According to r2SCAN, a neutral hydrogen interstitial in SrBeAsH (P4/nmm) (32-atom supercell, elemental reference states) has a formation enthalpy of 1.81 eV.

According to MVS, arsenic substituting for selenium in Sb<sub>6</sub>S<sub>2</sub>Se<sub>2</sub>Te<sub>5</sub> (C2/m) (doped with 16.7% arsenic) has a theoretical largest energy gap near the Fermi level of 0.663 eV and a theoretical energy gap between occupied and unoccupied states of 0.000 eV.

At the HSE06 level, the (10-11) surface of Ca<sub>4</sub>Pt<sub>3</sub> (R-3m) (4.1 Å thick film) shows a WF of 2.22 eV.

According to PBEsol, niobium substituting for zinc in ZnAl<sub>2</sub>O<sub>4</sub> spinel (1/8 substitution) (remark: doubtful: the moment doesn't fit the electron count, so bands are partly filled on this k-mesh) has a total magnetic moment per cell of 2.482 μ_B and a largest single-site spin moment (m<sub>max</sub>) of 1.643 μ_B.

At the HSE06 level, a neutral B-on-Ir antisite in Ba2Ir2BGe2 (C2/m) (28-atom cell, from the pure elements) (remark: doubtful: it includes the strain energy of another functional's geometry) shows a formation enthalpy of 2.36 eV.

At the r2SCAN level, SrMo<sub>4</sub>W<sub>2</sub>S<sub>8</sub> (P-1) (remark: doubtful: the cells may differ in a second way, such as a distortion that only some of them made, so their differences needn't come from the stated change) shows an avg. NN distance r<sub>NN</sub> of 2.443 Å, a lattice constant a of 6.592 Å, a lattice constant b of 6.603 Å, a length of lattice vector c of 6.688 Å, an average nearest-neighbor distance around Mo (CN = 9) of 2.580 Å and an average nearest-neighbor distance around W (CN = 9) of 2.561 Å.

According to HSE06, Br substituting for Se (site 2 of 3) in Pb6Se5Te (Pmmm) (1 in 20) has a theoretical largest energy gap near the Fermi level of 0.631 eV and a theoretical energy gap between occupied and unoccupied states of 0.000 eV.

At the EAM (force field) level, MoFe<sub>3</sub>Co (P1) shows a mean atomic volume of 12.3 Å³/atom.

At the PBEsol level, a neutral Ti-on-Nb antisite (next to 8 Nb) in TiNb3 (Fm-3m) (32-atom cell, Ti-rich) shows a formation enthalpy of 0.15 eV.

According to PET-OMat-S (machine-learned potential), Nb<sub>2</sub>V<sub>3</sub>Fe (P6<sub>3</sub>/mmc) has a mean atomic volume of 14.7 Å³/atom.

At the HISS+SOC level, the (100) surface of Cu2InSn (Pmmn) (6.1 Å film) shows a theoretical VBM–CBM gap of 0.00 eV.

According to r2SCAN, the (001) surface of Co<sub>2</sub>PtNi<sub>2</sub> (C2/m) (4.0 Å thick film) has a total magnetic moment per atom of 1.21 Bohr magnetons per atom.

At the EV93 level, the neutral manganese vacancy (next to 8 Al and 4 Mn) in Mn<sub>4</sub>GaAl<sub>3</sub> (Pmmm) (simulation box of 32 atoms) shows a mean density of states in a window of roughly ±0.4 eV centred on E<sub>F</sub> of 0.583 states/eV per atom, a spin polarisation in the vicinity of the Fermi level of -36.07 %, a total magnetic moment per cell of 38.62 μ_B and a largest single-site spin moment (m<sub>max</sub>) of 2.858 μ_B.

At the r2SCAN level, arsenic substituting for germanium (site 2 of 4) in Sn<sub>3</sub>Ge<sub>4</sub> (R-3m) (1/24 substitution) shows a mean density of states in a window of roughly ±0.4 eV centred on E<sub>F</sub> of 0.129 states/eV per atom.

According to r2SCAN, CsAuTe<sub>2</sub>Se (C2/c) has a directional harmonic mean hole mass ⟨1/m<sub>h</sub>*⟩⁻¹ of 0.758 m_0.

At the r2SCAN+D4+SOC level, BaSiF<sub>6</sub> (Fm-3m) shows a theoretical E<sub>g</sub>^dir of 7.783 eV.